Formula & Case & Theory & Lowest of the three vibrational frequencies of N (host atoms fixed) [1/cm] & N local vibrational mode (LVM) frequency, middle of three, host frozen [1/cm] & Largest of the three nitrogen vibration frequencies in the rigid-lattice approximation [1/cm] \\
\hline
interstitial N in the Ru(10-11) subsurface & N coverage 4.5 atoms/nm² (3 per cell), most weakly bound atom at its most stable site 2.15–4.3 Å below the surface, the rest staying adsorbed & rev-vdW-DF2 & 416 & 529 & 547 \\